Calculated properties

formula & space group & theory & atomic volume [Å³ per atom] \\
\hline
CuFeMnO$_4$ & Imma, #74 & r2SCAN & 11 \\